6-layer WSe2 (AbA/CaC/BcB/CaC/AbA/BcB stacking), sites lettered from the bottom, anions in capitals by r2SCAN+rVV10 (remark: not checked against measurements) → share of the CBM partial charge density in layer 5 from the bottom 9 %, share of the CBM partial charge density in layer 6 from the bottom 2 %